Simulation summary

Crystal, Symmetry, Case, Method, Remark, Result
ZrAl, Cmcm, "jump of one host Zr atom into a neighboring Zr vacancy, 4.08 Å jump with fractional vector 0, 0.32, 0.5", RPBE, not checked against measurements, energy barrier 3.42 eV
Al3Ti, I4/mmm, "vacancy-mediated Al self-diffusion jump, Al(4d) → equivalent Al(4d) in the Al3Ti-type (D0_22) structure, d = 2.71 Å, jump vector (-0.5, -0.5, 0) in units of a, b, c", r²SCAN, not checked against measurements, energy barrier 0.64 eV
Ru, P63/mmc, "hop of a single Sb impurity into an adjacent Ru vacancy, jump vector (0.33, 0.67, 0.5) in fractional coordinates, jump length 2.64 Å", r²SCAN, not checked against measurements, energy barrier 0.88 eV
LiAl, Fd-3m, "vacancy-mediated Al self-diffusion jump, jump vector (-0.25, 0.25, 0.25) in fractional coordinates, jump length 2.75 Å", RPBE, not checked against measurements, energy barrier 0.82 eV
W5Si3, I4/mcm, "vacancy-mediated W self-diffusion jump, W(16k) → equivalent W site, jump distance 2.87 Å, fractional displacement (0.15, 0, -0.5)", r²SCAN, not checked against measurements, energy barrier 3.45 eV
Nb, Im-3m, "hop of a single Rh impurity into an adjacent Nb vacancy, jump vector (0.5, 0.5, 0.5) in fractional coordinates, jump length 2.86 Å", RPBE, not checked against measurements, energy barrier 1.14 eV
Al, Fm-3m, "hop of a single Nb impurity into an adjacent Al vacancy, jump vector (0, 0.5, 0.5) in fractional coordinates, jump length 2.83 Å", RPBE, not checked against measurements, energy barrier 1.54 eV
W, Im-3m, "jump of one solute Ga atom into a neighboring W vacancy, 2.74 Å jump with fractional vector 0.5, 0.5, 0.5", RPBE, not checked against measurements, energy barrier 0.21 eV
RhSi, Pnma, "vacancy-mediated Si self-diffusion jump, jump vector (0, -1, 0) in fractional coordinates, jump length 3.09 Å", RPBE, not checked against measurements; the jump passes through an intermediate minimum, energy barrier 0.85 eV
TiSi2, Cmcm, "vacancy-mediated Si self-diffusion jump, Si(4c) → Si(4c), d = 3.13 Å, jump vector (0.5, -0.19, 0) in units of a, b, c, shortest Si-Si distance 2.38 Å at the initial site and 2.51 Å at the final site, Si being the nearest neighbor at both", r²SCAN, not checked against measurements, energy barrier 1.47 eV; energy barrier of the reverse jump 1.78 eV
Re2Al, I4/mmm, "vacancy-mediated Al self-diffusion jump, jump vector (-1, 0, 0) in fractional coordinates, jump length 2.98 Å", RPBE, not checked against measurements, energy barrier 2.96 eV
Ni2Si, Pnma, "jump of one host Ni atom into a neighboring Ni vacancy, 2.54 Å jump with fractional vector -0.5, 0, -0.09, from the 4c Ni site whose nearest neighbor is Si at 2.32 Å to an equivalent one", r²SCAN, not checked against measurements, energy barrier 1.40 eV
Ta, Im-3m, "hop of a single Rh impurity into an adjacent Ta vacancy, jump vector (0.5, 0.5, 0.5) in fractional coordinates, jump length 2.86 Å", r²SCAN, not checked against measurements, energy barrier 1.31 eV
AuAl, P21/m, "jump of one host Au atom into a neighboring Au vacancy, 3.43 Å jump with fractional vector 0, -1, 0, from the 2e Au site whose nearest neighbor is Al at 2.61 Å to an equivalent one, cell with β = 92°", GGA-PBEsol, not checked against measurements; may depend on the cell's size, energy barrier 1.46 eV
Al3Ni, Pnma, "vacancy-mediated Ni self-diffusion jump, jump vector (0.5, 0, -0.39) in fractional coordinates, jump length 3.77 Å", GGA-PBEsol, not checked against measurements; the jump passes through an intermediate minimum, energy barrier 2.93 eV
Al3Ir, P63/mmc, "jump of one host Al atom into a neighboring Al vacancy, 2.8 Å jump with fractional vector 0.67, 0.33, -0.17, from the 2b Al site to the 4f Al site", r²SCAN, not checked against measurements; the lattice has imaginary phonons in one or more functionals; the jump passes through an intermediate minimum, energy barrier 1.11 eV; energy barrier of the reverse jump 0.04 eV
Ru2Si, Pnma, "jump of one host Si atom into a neighboring Si vacancy, 3.25 Å jump with fractional vector 0.4, -0.5, 0.2", GGA-PBEsol, not checked against measurements, energy barrier 3.39 eV
Al8Mo3, C2/m, "jump of one host Al atom into a neighboring Al vacancy, 2.69 Å jump with fractional vector 0.04, -0.5, -0.19, from the 4i Al site whose nearest neighbor is Al at 2.65 Å to the 4i Al site whose nearest neighbor is Al at 2.68 Å, cell with β = 101°", GGA-PBEsol, not checked against measurements, energy barrier 0.47 eV; energy barrier of the reverse jump 0.66 eV
CaSi, Cmcm, "vacancy-mediated Si self-diffusion jump, jump vector (0, 0, -1) in fractional coordinates, jump length 3.9 Å", r²SCAN, not checked against measurements, energy barrier 2.17 eV
Zr4Al3, P6/mmm, "vacancy-mediated Zr self-diffusion jump, Zr(2e) → equivalent Zr(2e), d = 2.8 Å, jump vector (0, 0, -0.52) in units of a, b, c", r²SCAN, not checked against measurements; not relaxed in its magnetic state, energy barrier 0.36 eV
Ir, Fm-3m, "hop of a single W impurity into an adjacent Ir vacancy, jump vector (0, 0.5, 0.5) in fractional coordinates, jump length 2.72 Å", r²SCAN, not checked against measurements, energy barrier 3.13 eV
ZrSi, Cmcm, "vacancy-mediated Si self-diffusion jump, jump vector (0, -0.16, -0.5) in fractional coordinates, jump length 2.44 Å", GGA-PBEsol, not checked against measurements, energy barrier 0.70 eV
HfSi2, Cmcm, "vacancy-mediated Hf self-diffusion jump, jump vector (-1, 0, 0) in fractional coordinates, jump length 3.66 Å", GGA-PBEsol, not checked against measurements; another atom leaves its site on the way, energy barrier 5.50 eV
ZrSi2, Cmcm, "vacancy-mediated Zr self-diffusion jump, jump vector (0, -0.21, -0.5) in fractional coordinates, jump length 3.64 Å", r²SCAN, not checked against measurements; another atom leaves its site on the way, energy barrier 5.40 eV
Pd2Al3, P-3m1, "vacancy-mediated Pd self-diffusion jump, jump vector (0.33, 0.67, 0.69) in fractional coordinates, jump length 4.3 Å", RPBE, not checked against measurements; the jump passes through an intermediate minimum, energy barrier 1.82 eV
Al3Y, P63/mmc, "vacancy-mediated Al self-diffusion jump, jump vector (-0.43, -0.43, 0) in fractional coordinates, jump length 2.74 Å", RPBE, not checked against measurements, energy barrier 0.47 eV
Rh, Fm-3m, "hop of a single Ga impurity into an adjacent Rh vacancy, jump vector (0, 0.5, 0.5) in fractional coordinates, jump length 2.69 Å", r²SCAN, not checked against measurements, energy barrier 0.55 eV
Ag, Fm-3m, "hop of a single Mo impurity into an adjacent Ag vacancy, jump vector (0, 0.5, 0.5) in fractional coordinates, jump length 2.9 Å", RPBE, not checked against measurements; sensitive to the k-points; not relaxed in its magnetic state, energy barrier 0.72 eV
Cu, Fm-3m, "hop of a single Co impurity into an adjacent Cu vacancy, jump vector (0, 0.5, 0.5) in fractional coordinates, jump length 2.53 Å", GGA-PBEsol, not checked against measurements; the saddle point is unconfirmed, energy barrier 0.95 eV
Al3Li, Pm-3m, "vacancy-mediated Li self-diffusion jump, jump vector (1, 0, 0) in fractional coordinates, jump length 4 Å", r²SCAN, not checked against measurements, energy barrier 2.25 eV
MoSi2, I4/mmm, "vacancy-mediated Si self-diffusion jump, jump vector (0, 0, 0.33) in fractional coordinates, jump length 2.58 Å", GGA-PBEsol, not checked against measurements, energy barrier 1.23 eV
AuAl2, Fm-3m, "vacancy-mediated Au self-diffusion jump, jump vector (0, 0.5, 0.5) in fractional coordinates, jump length 4.25 Å", r²SCAN, not checked against measurements, energy barrier 2.98 eV